{"formula": "TeO3", "sg": "C2/m", "xc": "rVV10", "electron effective mass [electron masses]": 0.40}
{"formula": "W₇Ag", "sg": "Cmmm, No. 65", "xc": "PET-MAD-S 1.6 (machine-learned potential)", "remark": "doubtful: the cell is unstable against strain in DFT", "bulk modulus [GPa]": 219}